compound; system; theory; remark; valence band edge vs. the vacuum level above the top surface (at 0.21 of the way along Γ→K) [eV]; fraction of the VBM probability density in layer 1 from the bottom [%]; fraction of the VBM probability density in layer 2 from the bottom [%]; CBM at M vs. vacuum (top surface) [eV]; fraction of the CBM probability density in layer 1 from the bottom [%]; fraction of the CBM probability density in layer 2 from the bottom [%]
bilayer of GaSe-type Ga2SSe (Se-Ga-Ga-S from the bottom) on ZrS2 in AbC AccA stacking; stacking listed bottom to top, anions in uppercase, layers strained to a common in-plane lattice constant; r2SCAN+rVV10; not checked against measurements; -6.272; 9; 91; -5.451; 99; 1